compound	symmetry	case	functional	quadrupolar coupling constant C_Q of ¹¹⁵In [MHz]	net spin within the atom's Voronoi cell [electrons]
bixbyite In2O3	Ia-3, #206	Zn_In–N_O, charge +2, spin 1, on the In site with 6 O at a mean 2.19 Å, about C1 symmetry, nucleus: In with 5 O at 2.09 to 2.19 Å, 3.4 Å from the atom with the most spin	r2SCAN on HSE06 geometries	290	0.007